DFT results

[PBEsol] anatase TiO2:Y,P (1 Y and 1 P at Ti sites, 8-formula-unit cell), lowest-energy configuration found, zero stress, space group Cm, ideal anatase axes with a ≤ b (remark: the same calculation in r2SCAN+rVV10 missed its lab check; the anatase cell is partly reconstructed): soft-mode frequency along a = 63 cm-1, soft-mode frequency along b = 65 cm-1, soft-mode frequency along c = 178 cm-1, soft-mode share of the ionic permittivity along a = 0.11, soft-mode share of the ionic permittivity along b = 0.14, soft-mode share of the ionic permittivity along c = 0.19
[RPBE//rev-vdW-DF2] ring-opening reaction of cyclo[C(CH3)(O)CHCHCHCH]* to adsorbed CH3C(O)CHCHCHCH over Ir(211): activation barrier from the adsorbed reactant = 1.18 eV
[LAK on r²SCAN geometries] low-density amorphous InGaZnO4 (5.24 g/cm³), In atom (bonded to 6 O; 3.39 Å from the defect) at interstitial H (charge -1; as H on metal; nearest metals In at 1.8 Å, In at 1.9 Å, Zn at 2.6 Å, Ga at 2.8 Å and In at 3.4 Å) (remark: such values missed their lab check, which had only other elements; a learned potential made the glass; usually not the lowest form at this charge; includes a lasting rearrangement of the glass): quadrupole coupling C_Q of ¹¹⁵In = 78 MHz
[r²SCAN+rVV10] pristine W(110), reaction AlCl3 → AlCl2* + Cl* at a full inhibitor layer of butanethiol (bound by BuSH → C4H9* + S* + ½ H2; 2.7 per nm²), 1.48 nm² surface unit cell (remark: an unconfirmed saddle; the inhibitors move aside, over an unknown barrier): reacting Al-Cl distance at the transition state = 2.81 Å, reacting Al-W distance at the transition state = 2.85 Å, reacting Cl-W distance at the transition state = 2.48 Å
[B3LYP-D4/C-PCM] first intermediate in the aqueous cleavage of the Ge-N bond of Ge(OH)3-NHGe(OH)3 (a cluster model of the oxidised surface of a nitride of Ge) by OH⁻, 3 further explicit waters, etchant at 1 mol/L, associative path; at this point: adduct: Ge-N distance (bond to the leaving group) = 1.863 Å
[scalar-relativistic r²SCAN] an isolated pair of neutral Cl and Cd atoms, lowest electronic state found, the interaction energy over the bare nuclei's repulsion (remark: not checked against measurements): screening function (0.7 Å apart) = 0.0310, screening function (0.8 Å apart) = 0.0211, screening function (0.9 Å apart) = 0.0145, screening function (1 Å apart) = 0.0102, screening function (1.1 Å apart) = 0.00728, screening function (1.2 Å apart) = 0.00524
[optB86b-vdW on rev-vdW-DF2 geometries] Ne/1H-TaS2 (one Ne atom, pristine free-standing monolayer) (remark: r2SCAN+rVV10 missed its lab check on the few such cases measured): adsorption energy (in its physisorption well, negative if bound) = -0.063 eV, energy relative to the free gas (in its well within the opening) = 5.33 eV
[r²SCAN+rVV10] wurtzite AlN with 16.7% B on the cation sublattice, (0001)-oriented film at +3% biaxial strain, single Al40B8N48 special quasirandom structure, monodomain (remark: not checked against measurements): elastic constant C11 = 347 GPa, elastic constant C12 = 94 GPa, elastic constant C13 = 110 GPa, elastic constant C33 = 325 GPa, elastic constant C44 = 137 GPa